Calculated properties

Sr2ZnPAs, (100) film, about 14 Å thick (on the ordered crystal's own axes)
functional: HSE12+SOC
computed smallest direct gap: 1.348 eV

RbIrTe2 (R-3m)
functional: SCAN
computed smallest direct gap: 1.197 eV

tetragonal sodium magnesium tin selenide (Na2MgSnSe4) (I-4, tetragonal), (100) facet, 13.8 Å film
functional: PBEsol
computed smallest direct gap: 1.656 eV

HgZn3S3Te (P3m1), (11-20) surface, 6.0 Å film
functional: HSE06
computed smallest direct gap: 2.573 eV